DFT results

When cubic scandium(III) nitride (biaxially strained by -0.5% in the (001) plane) is calculated with PBEsol, the density of states within about 0.2 eV of the Fermi level is 0.032 states/eV per atom, the energy relative to the unstrained cell is 0.943 meV/atom and the mean in-plane stress, positive in tension is -2.476 GPa.